GGA-PBEsol predicts that a neutral Ir-on-Mn antisite in MnIr3 [I4/mmm] (32-atom cell, Ir-rich) has an E_f of 0.1 eV.

SevenNet-0 (machine-learned potential) predicts that a neutral selenium vacancy (site 1 of 2) in SSeSn [R3m] (24-atom cell, chemical potentials of the pure elements) (remark: doubtful) has an E_f of 0.6 eV.

r2SCAN+D3(BJ)-ATM predicts that a neutral N vacancy in ZrWN [P4/nmm] (24-atom cell, from the pure elements) has an E_f of 0.2 eV.

BEEF-vdW predicts that a neutral native indium interstitial in Al2Ga3InP6 [C2] (36-atom cell, chemical potentials of the pure elements) (remark: doubtful: it includes the strain energy of another functional's geometry) has an E_f of 4.5 eV.

DFT-LDA gives a neutral hydrogen vacancy (site 1 of 3) in H3ILiN [P2_1] (24-atom cell, chemical potentials of the pure elements) (remark: doubtful: it includes the strain energy of another functional's geometry) an E_f of 3.1 eV.

r2SCAN+SOC gives a neutral interstitial nitrogen atom in BaGa4Pd2Pt [R-3m] (32-atom cell, chemical potentials of the pure elements) (remark: doubtful: it includes the strain energy of another functional's geometry) an E_f of 0.9 eV.

HSE gives a neutral Nb-on-Te antisite (site 2 of 3) in Nb4GaTe6Se2 [Imm2] (26-atom cell, from the pure elements) (remark: doubtful: it includes the strain energy of another functional's geometry) an E_f of 3.0 eV.

DFT-LDA gives a neutral Sb vacancy (site 2 of 3) in In7As2Sb5 [C2/m] (42-atom cell, from the pure elements) (remark: doubtful: it includes the strain energy of another functional's geometry) an E_f of 0.5 eV.